DFT results

Pd6AgBi2 (space group C2/m) | r2SCAN | formation energy -0.20 eV per atom
chalcopyrite BeGeP2 | r2SCAN | hole mass (in the ab plane) 0.36 m_e | hole mass (along c) 0.39 m_e